When As on Ga's site next to Sn on Ga's site in zinc-blende GaAs (space group F-43m) (charge 0, spin 1/2, about Cs symmetry, nucleus: As with 3 Ga at 2.43 to 2.45 Å and 1 As at 2.51 Å, 2.51 Å from the atom with the most spin, mean of 2 alike) is calculated with r²SCAN on HSE06 geometries, the eQV_zz/h at the ⁷⁵As nucleus is 48.4 MHz and the site spin magnetisation (Voronoi-cell integration) is 0.098 electrons.